rhombohedral NaF$_3$ (space group R$\bar{3}$m, rhombohedral) by HSE => calculated E$_g$ (direct) 4.481 eV
W3Si5C8 (space group Pm) by r²SCAN (remark: doubtful: the cell's symmetry or starting geometry may have kept it from a lower structure) => mean density of states in a window of roughly ±0.4 eV centred on E$_F$ 0.332 states/eV per atom
monoclinic WReS$_3$Se (space group Cm, monoclinic) by r²SCAN => mean density of states in a window of roughly ±0.2 eV centred on E$_F$ 0.449 states/eV per atom
HfZr2Cr2N5 (space group C2/m) by r²SCAN => volume 11.0 Å³/atom
Ir$_3$Sn$_4$, (10$\bar{1}$1)-oriented slab, thickness ≈ 7 Å by HSE (remark: doubtful) => mean density of states in a window of roughly ±0.2 eV centred on E$_F$ 0.343 states/eV per atom
trigonal CsInVCl$_6$ (space group P312, trigonal), (11$\bar{2}$0) surface plane, 9.8-Å-thick slab by PBEsol+SOC (remark: not the ground state; doubtful: it includes the strain energy of another functional's geometry) => surface energy γ 0.24 J m⁻²
tetragonal GaSn$_2$Sb (space group I$\bar{4}$2d, tetragonal), (110) surface plane, 11.2-Å-thick slab by MS-B86bl => workfunction 4.14 eV
rhombohedral Sc$_4$Ru$_3$Ga (space group R$\bar{3}$m, rhombohedral), (10$\bar{1}$0) surface plane, 6.5-Å-thick slab by HSE => mean density of states in a window of roughly ±0.2 eV centred on E$_F$ 0.458 states/eV per atom